Computed values

Compound  Symmetry  Method  Bulk modulus K [GPa]  experimental value
ScSe  #194  r2SCAN  89  -
DyS₆Ta₃  #182  r2SCAN  97  -
MgIn2GeP4  Pmn21  r2SCAN  69  -
InAlTe2  R3m  r2SCAN+rVV10  24  -
C₈F₁₈Li₁₈Mn₄Ni₃O₂₄Zn  #143  r2SCAN  96  -
eta-Cu₂OTi₄  -  r2SCAN  166  -
filled skutterudite Fe₄P₁₂Y  -  r2SCAN  166  bulk modulus = 144 GPa (filled skutterudite)
Se₂TeZn₃  #9  r2SCAN+rVV10  62  -